Compound, System, Theory, Remark, Result
(101) face of alpha-cristobalite SiO2 carrying 4.9 hydroxyls per square nanometre as single silanols, "S atom (in C2H6OSSb; bonded to H and Sb) of the adsorbed product of the step O-Sb(OEt)2* + H2S → O-Sb(OEt)(SH)* + EtOH (earlier: Sb(OEt)3 binds at O-H and loses OEt as EtOH), coverage 0.61 per nm²", PBEsol ΔSCF on r2SCAN+rVV10 geometries, "its lab check passed, but had no case like this; the product may have lower forms; less sure, as electrons probably drifted into a level that the hole pulls down", "S 2p3/2 core ionization energy (relative to the vacuum level of the surface with no adsorbate, calibrated using one experimental peak) 168.34 eV"
cluster of 6 silver atoms on hydroxylated monoclinic HfO2(-111) with terminal and bridging OH densities of 2.3 and 2.3 per nm², lowest heaped or upright form, r2SCAN+rVV10, -, "closest Ag···Ag contact within the cluster 2.65 angstrom; shortest adsorbate–O(surface) distance 2.31 angstrom; cluster net charge from Bader analysis 0.12 e; Σm_Hirshfeld over the cluster atoms (spin only) 0.0 Bohr magnetons; cluster–support adhesion energy, E_adh (gas-phase cluster fixed in the adsorbed geometry as reference, positive for binding) 3.31 eV"